First-principles data

Within r2SCAN, Sr<sub>2</sub>PdCu (R3m) (-1% (11-20) biaxial strain) is found to have a strain normal to the (11-20) plane of 0.619 %.
SnGe (P3m1) (-0.75% biaxial strain in the (11-20) plane) was studied in r2SCAN, where its strain normal to the (11-20) plane equals 0.431 %.
rhombohedral BaBiO<sub>3</sub> (+2.25% (11-20) biaxial strain) was studied in r2SCAN (remark: doubtful: the cells may differ in a second way, such as a distortion that only some of them made, so their differences needn't come from the stated change), where its strain normal to the (11-20) plane equals -2.613 %.
wurtzite ZnSe (P63mc) (-1% biaxial strain in the (11-20) plane) was studied in r2SCAN, where its strain normal to the (11-20) plane equals 0.824 %.
SrNiAuCd (R3m) (+4.5% (11-20) biaxial strain) was studied in r2SCAN, where its strain normal to the (11-20) plane equals -3.828 %.
Within r2SCAN, In5As2Sb3 (R3m) (-0.75% biaxial strain in the (11-20) plane) is found to have a strain normal to the (11-20) plane of 0.562 %.
Within r2SCAN, Cd<sub>2</sub>Zn<sub>3</sub>Se<sub>3</sub>Te<sub>2</sub> (R3m) (-1% (11-20) biaxial strain) is found to have a strain normal to the (11-20) plane of 0.881 %.
Within HSE06, MgHgZnSe<sub>3</sub> (P3m1) (-1% (11-20) biaxial strain) is found to have a strain normal to the (11-20) plane of 0.920 %.
Within r2SCAN, Al<sub>2</sub>NP (P3m1) (-0.8% (11-20) biaxial strain) is found to have a strain normal to the (11-20) plane of 0.552 %.
ZnO (P63mc) (+1% biaxial strain in the (11-20) plane) was studied in HSE06, where its strain normal to the (11-20) plane equals -1.022 %.
In4GaP3Sb2 (R3m) (+0.8% biaxial strain in the (11-20) plane) was studied in r2SCAN, where its strain normal to the (11-20) plane equals -0.627 %.
Within HSE06, LiRuF<sub>6</sub> (P312) (+2% (11-20) biaxial strain) is found to have a strain normal to the (11-20) plane of -1.070 %.
BaSi<sub>2</sub> (P6/mmm) (-2% (11-20) biaxial strain) was studied in r2SCAN (remark: doubtful: the k-mesh, or the interpolation on it, may be too coarse), where its strain normal to the (11-20) plane equals 2.151 %.
La2CoSn (R3m) (+1.6% biaxial strain in the (11-20) plane) was studied in r2SCAN, where its strain normal to the (11-20) plane equals -1.328 %.
Ga<sub>3</sub>VO<sub>7</sub> (R3m) (+2% (11-20) biaxial strain) was studied in r2SCAN, where its strain normal to the (11-20) plane equals -2.045 %.
Within r2SCAN, h-MgO (P6<sub>3</sub>/mmc) (+0.75% (11-20) biaxial strain) is found to have a strain normal to the (11-20) plane of -0.794 %.
Within r2SCAN, PbTe (P6<sub>3</sub>/mmc) (-2.4% (11-20) biaxial strain) is found to have a strain normal to the (11-20) plane of 2.733 %.
In<sub>2</sub>Al<sub>3</sub>P<sub>4</sub>Sb (R3m) (+2% (11-20) biaxial strain) was studied in HSE06, where its strain normal to the (11-20) plane equals -1.160 %.
BaSr<sub>2</sub>ZnSi<sub>2</sub>O<sub>8</sub> (P-3m1) (-2.25% (11-20) biaxial strain) was studied in r2SCAN, where its strain normal to the (11-20) plane equals 1.821 %.
AgAlS<sub>2</sub> (P3m1) (-0.8% (11-20) biaxial strain) was studied in HSE06, where its strain normal to the (11-20) plane equals 0.629 %.
YFI<sub>2</sub> (P6<sub>3</sub>/mmc) (-1.5% (11-20) biaxial strain) was studied in HSE06+D3, where its strain normal to the (11-20) plane equals 0.748 %.
CsAcSe<sub>2</sub> (P6<sub>3</sub>/mmc) (-0.8% (11-20) biaxial strain) was studied in r2SCAN, where its strain normal to the (11-20) plane equals 0.577 %.
Ni<sub>2</sub>AgCuIn<sub>2</sub> (P3m1) (-1% (11-20) biaxial strain) was studied in r2SCAN, where its strain normal to the (11-20) plane equals 1.020 %.
rhombohedral Bi (-0.8% (11-20) biaxial strain) was studied in r2SCAN, where its strain normal to the (11-20) plane equals 0.576 %.